First-principles data

Task: estimate the scalar-relativistic r2SCAN result for an isolated system of one neutral calcium atom and one neutral molybdenum atom (ΔE = E<sub>pair</sub> − ΣE_atom, lowest electronic state identified) (remark: not checked against measurements).
Answer: interaction energy (2 Å apart) 1.616 eV, interaction energy (2.2 Å apart) 0.628 eV, interaction energy (2.4 Å apart) 0.158 eV, interaction energy (2.6 Å apart) -0.053 eV and interaction energy (2.8 Å apart) -0.440 eV

Q: What does HSE06 (relaxed in HSE06) give for O at an interstitial site in amorphous In-Ga oxide (In:Ga = 1:2 at. ratio) (at a site where it rests at charge 0 as a peroxide ion, with O bonded to Ga at 2.01 Å, Ga at 2.10 Å, In at 2.45 Å, and O bonded to Ga at 1.94 Å, In at 2.33 Å) (remark: a learned potential made the glass; not checked against measurements, and a related check on crystals missed; the RPA puts such levels lower in energy; one site in one model)?
A: The transition level below conduction band (0/-2) is 1.19 eV.

Task: estimate the PBE0-D3(BJ)//ωB97X-D3(BJ) result for the gas-phase reaction Ru(cyclo[CHCHCHCHN])(EtCp) + Si(NH2)4 → Ru(EtCp)(NH2) + Si(NH2)3(cyclo[NCHCHCHCH]) (second reactant: a molecular model of an amino group; surface modeled: silicon nitride) (remark: not checked against measurements).
Answer: transition-state enthalpy at 298 K (relative to the separated reactants, singlet path, step 1 of 2) 82.2 kJ/mol

Q: What does transition-state theory on rev-vdW-DF2//r2SCAN+rVV10 give for the reaction O-H* + GaMe3 → O-GaMe2* + CH4 (first ligand exchange) on Si(100)-(2×1), with one OH and one H on each dimer, and every OH on the same side of the row (1.18 nm² cell) (remark: r2SCAN+rVV10 missed its lab check on barriers)?
A: The log10 of the rate constant of crossing the barrier in s⁻¹ (from the adsorbed state, 300 °C) is 7.0 and the log10 of the rate constant of crossing the barrier in s⁻¹ (from the adsorbed state, 400 °C) is 7.9.